hexagonal Mn5Ir (P-62m), Zn_Mn (next to 2 Ir and 10 Mn), 1/30 substitution by DFT (PBEsol) -> N(E) within ~0.4 eV of EF 1.211 states/eV per atom
hexagonal IrZn15 (P-6m2), Ag_Zn (site 1 of 5), 1/45 substitution by DFT (PBEsol) -> N(E) within ~0.4 eV of EF 0.243 states/eV per atom
cubic Nb6WRh (Pm-3), Mo_W, 1/4 substitution by DFT (PBEsol) -> N(E) within ~0.4 eV of EF 1.011 states/eV per atom
cubic Hf6PtBi (Pm-3), Pd_Pt, 1/4 substitution by DFT (PBEsol) -> N(E) within ~0.4 eV of EF 0.852 states/eV per atom
Hf3Ti2W3C4 (P3m1), neutral Hf vacancy (site 2 of 3), 48-atom cell by r2SCAN meta-GGA (remark: doubtful: the cells may differ in a second way, such as a distortion that only some of them made, so their differences needn't come from the stated change) -> N(E) within ~0.4 eV of EF 0.679 states/eV per atom
orthorhombic Nb5Ge3 (Fmmm) by DFT (PBEsol) -> N(E) within ~0.4 eV of EF 0.442 states/eV per atom
monoclinic Bi3TeSe3 (P2_1/m) by r²SCAN+SOC -> N(E) within ~0.4 eV of EF 0.314 states/eV per atom
hexagonal Mg3Pd (P6_3cm), Mg_Pd (q = 0), 24-atom supercell by MS-PBEl -> N(E) within ~0.4 eV of EF 0.394 states/eV per atom
tetragonal TiPd4Au3 (I4/mmm), H_i (q = 0), 32-atom supercell by HSE06 hybrid DFT -> N(E) within ~0.4 eV of EF 0.359 states/eV per atom
La7Ac (Fm-3m) by DFT (PBEsol) -> N(E) within ~0.4 eV of EF 1.571 states/eV per atom, polycrystalline shear modulus in the Voigt-Reuss-Hill approximation 21.59 GPa, Hill-averaged Young's modulus 51.58 GPa, stiffness matrix element C11 47.48 GPa, stiffness matrix element C12 18.49 GPa, stiffness matrix element C44 28.20 GPa
hexagonal Pd2Ge by DFT (PBEsol) -> N(E) within ~0.4 eV of EF 0.237 states/eV per atom
Ca2PtPd (Fm-3m) by r2SCAN meta-GGA -> N(E) within ~0.4 eV of EF 0.245 states/eV per atom
MoCo2Al (Fm-3m), neutral Co-on-Mo antisite, 32-atom cell by HISS -> N(E) within ~0.4 eV of EF 0.320 states/eV per atom, spin polarisation of the electronic states near the Fermi level 13.34 %, cell spin magnetic moment 23.74 Bohr magnetons, largest on-site spin moment 2.114 Bohr magnetons
rhombohedral Sr3Ag2 (R-3), Ba_Sr (14-fold site), doped with 11.1% barium by HISS -> N(E) within ~0.4 eV of EF 0.650 states/eV per atom
Nb8As3P5 (Cmm2) by HSEsol -> N(E) within ~0.4 eV of EF 0.159 states/eV per atom
NbWMn4 (F-43m), neutral N interstitial, 24-atom cell by DFT (PBEsol) -> N(E) within ~0.4 eV of EF 1.225 states/eV per atom, cell spin magnetic moment 0.000 Bohr magnetons, largest on-site spin moment 0.000 Bohr magnetons
monoclinic Ga6N5Sb (Pm), V_N (q = 0) (site 3 of 5), 24-atom supercell by HSE06 hybrid DFT -> N(E) within ~0.4 eV of EF 0.128 states/eV per atom
tetragonal Nb4N5 (I4/m), B_N (4-fold site), 1/20 substitution by r²SCAN+D3(BJ) -> N(E) within ~0.4 eV of EF 0.211 states/eV per atom
monoclinic Ta9AsTe17 (Cm) by optB88-vdW -> N(E) within ~0.4 eV of EF 0.409 states/eV per atom
rhombohedral Hf2Ti5N7 (R-3m), P_N (site 4 of 4), doped with 4.76% phosphorus by r2SCAN meta-GGA -> N(E) within ~0.4 eV of EF 0.389 states/eV per atom
GdAuCu4 (F-43m), neutral C interstitial, 24-atom cell by r2SCAN meta-GGA -> N(E) within ~0.4 eV of EF 0.380 states/eV per atom, spin polarisation of the electronic states near the Fermi level -5.17 %, cell spin magnetic moment 29 Bohr magnetons, largest on-site spin moment 6.828 Bohr magnetons
MnSnSe4, neutral Se vacancy (next to 1 Mn and 2 Sn) in a sheet, 36-atom cell by DFT (PBEsol) -> N(E) within ~0.4 eV of EF 0.309 states/eV per atom, spin polarisation of the electronic states near the Fermi level -25.69 %, largest on-site spin moment 2.943 Bohr magnetons
Y3Ag3Ga8 (C2/m), La substituting for Y (17-fold site), 1 in 6 by r2SCAN meta-GGA -> N(E) within ~0.4 eV of EF 0.264 states/eV per atom
ScHf5N5 (P-1), neutral N interstitial, 33-atom cell by DFT (PBEsol) -> N(E) within ~0.4 eV of EF 0.295 states/eV per atom